Computed values

crystal, theory, Si-S distance to the leaving ligand in the reactant [Å], total Wiberg-Mayer bond order to the leaving ligand, relaxed force constant of the bond that breaks [N/m], Bader charge on the leaving ligand in the reactant [e], electronic dissociation energy to unrelaxed fragments [kJ/mol]
gas-phase reaction SiH2(SMe2) → SiH2 + Me2S, PBE0-D3(BJ), 2.297, 0.73, 102, 0.01, 143